First-principles data

According to DFT (PBEsol), trigonal Ga₂Au₂Co [P3m1] has a lowest zone-centre optic mode frequency (negative when imaginary) of 51.48 cm⁻¹.
At the DFT (PBEsol) level, RhPt5Ag4 [P4/mmm] shows a lowest zone-centre optic mode frequency (negative when imaginary) of 30.15 cm⁻¹.
According to PET-OMat-S (machine-learned potential), triclinic Ni₇PdPt₄ [P-1] has a lowest zone-centre optic mode frequency (negative when imaginary) of 84.79 cm⁻¹.
At the SevenNet-l3i5+D3(BJ) (machine-learned potential) level, β-InSe [P63/mmc] (-1% biaxial strain in the (0001) plane) shows a lowest zone-centre optic mode frequency (negative when imaginary) of 16.63 cm⁻¹.
At the MACE-MPA-0 (machine-learned potential) level, cubic TiHfAlKO₆ [F-43m] shows a lowest zone-centre optic mode frequency (negative when imaginary) of -288.5 cm⁻¹.
At the DFT (PBEsol) level, trigonal MgSr₂Te₃ [P-3m1] shows a lowest zone-centre optic mode frequency (negative when imaginary) of 61.58 cm⁻¹, an average high-frequency dielectric constant of 7.053, a directionally averaged long-wavelength refractive index of 2.656 and a ne − no of 0.013.
At the SevenNet-l3i5 (machine-learned potential) level, CaLaAg [I4mm] shows a lowest zone-centre optic mode frequency (negative when imaginary) of 76.91 cm⁻¹.
At the rVV10 level, CS2 [P42/mnm] (+2.25% biaxial strain in the (001) plane) shows a lowest zone-centre optic mode frequency (negative when imaginary) of 52.55 cm⁻¹.
According to PET-OMat-S (machine-learned potential), cubic NiW₇ [Im-3m] has a lowest zone-centre optic mode frequency (negative when imaginary) of 36.02 cm⁻¹.
According to DFT (PBEsol), cubic PdTe [Fm-3m] (+1.5% biaxial strain in (001), no Poisson relaxation) has a lowest zone-centre optic mode frequency (negative when imaginary) of 126.2 cm⁻¹.
At the MACE-MPA-0 (machine-learned potential) level, Hf5Bi4 [I4/m] shows a lowest zone-centre optic mode frequency (negative when imaginary) of 42.49 cm⁻¹.
At the optPBE-vdW level, Pu2O2S [P-3m1] shows a lowest zone-centre optic mode frequency (negative when imaginary) of 77.53 cm⁻¹.
At the MACE-MPA-0 (machine-learned potential) level, tetragonal Cu₄TaHf₃ [P4/mmm] shows a lowest zone-centre optic mode frequency (negative when imaginary) of 56.34 cm⁻¹.
At the PET-MAD-S 1.6 (machine-learned potential) level, hexagonal Li₅Cd [P-62m] shows a lowest zone-centre optic mode frequency (negative when imaginary) of 118.2 cm⁻¹.
According to PET-MAD-S 1.6+D3(BJ) (machine-learned potential), tetragonal CO₂ [P4₂/mnm] (at p = 1 GPa) has a lowest zone-centre optic mode frequency (negative when imaginary) of 114.7 cm⁻¹.
At the SevenNet-0 (machine-learned potential) level, orthorhombic Ga₄Mn₂Hf [Immm] shows a lowest zone-centre optic mode frequency (negative when imaginary) of 25.50 cm⁻¹.
According to PET-OMat-S (machine-learned potential), Ca2IrNi3P4 [P-4m2] has a lowest zone-centre optic mode frequency (negative when imaginary) of 93.60 cm⁻¹.
According to PET-OMAD-S (machine-learned potential), tetragonal Ga₂MoTa₂ [P4/mbm] has a lowest zone-centre optic mode frequency (negative when imaginary) of 65.70 cm⁻¹.
At the DFT (PBEsol) level, tetragonal Al₄Ni₂PtCo [I4mm] shows a lowest zone-centre optic mode frequency (negative when imaginary) of 110.4 cm⁻¹.
According to DFT (PBEsol), hexagonal GaNaAsH [P6₃mc] has a lowest zone-centre optic mode frequency (negative when imaginary) of 49.24 cm⁻¹, an absorption edge at α = 10 μm⁻¹ of 2.416 eV, a reflectivity R(λ = 589 nm) of 30.81 %, a real refractive index (589 nm) of 3.440, an optical constant k at λ = 589 nm of 0.417 and a real refractive index (193 nm) of 1.496.
At the PET-OMat-S (machine-learned potential) level, tetragonal ThS₂ [P4/nmm] shows a lowest zone-centre optic mode frequency (negative when imaginary) of 46.90 cm⁻¹.
According to DFT (PBEsol), trigonal In₂Co₃ [P-3m1] has a lowest zone-centre optic mode frequency (negative when imaginary) of 91.53 cm⁻¹.
According to PET-MAD-S 1.6 (machine-learned potential), monoclinic Sn₃Pb₂CdTe₅Se [Cm] has a lowest zone-centre optic mode frequency (negative when imaginary) of 28.23 cm⁻¹.
According to rVV10, C8H7BrO2Ru [P-1] (at 4 GPa) has a lowest zone-centre optic mode frequency (negative when imaginary) of 55.46 cm⁻¹.